Ga vacancy near the GaAs(110)/HfO2 interface, depth 3.3 Å in GaAs from interface 2, the lower (110) GaAs face in contact with HfO2, bonded to 4 As | HISS (remark: one site in one model; one charge is only metastable; the defect moves or rebonds away from this site; includes a wider rearrangement of the stack; not converged with the cell's size; the same calculation in HSE06 missed its lab check) | Fermi level position above the GaAs VBM where the stable charge state changes between +2 and +1 -0.01 eV
As dangling bond (backed by two Ga) with added SH near the interface of Al2O3 on As-terminated GaAs(001), 0.7 Å into the GaAs from its upper (001) interface with Al2O3, arsenic-terminated (interface 1) | HSE06 (remark: one site in one model; one charge is only metastable; a lower structure may be missing; the passivant also bonds to other atoms; this method missed its lab check) | Fermi level position above the GaAs VBM where the stable charge state changes between +2 and +1 -0.01 eV